Nb (space group No. 229), tensile loading in the [111] direction, uniaxial stress state by r²SCAN → length of the most stretched Nb–Nb bond at 0% tensile strain 2.861 angstrom, length of the most stretched Nb–Nb bond at 1% tensile strain 2.889 angstrom, length of the most stretched Nb–Nb bond at 2.5% tensile strain 2.932 angstrom, length of the most stretched Nb–Nb bond at 3.8% tensile strain 2.968 angstrom, length of the most stretched Nb–Nb bond at 4.4% tensile strain 2.986 angstrom, length of the most stretched Nb–Nb bond at 5% tensile strain 3.004 angstrom